Computed values

- SnTiPt2Se8 in P2/m: rVV10 isotropic shear modulus μ (Hill approximation) 19.28 GPa, Young's modulus E in the Hill approximation 49.86 GPa, ν_VRH 0.293
- TlSeS in P2_1/c, at 3 GPa: HSE06+D3(BJ) theoretical minimum direct band gap 1.324 eV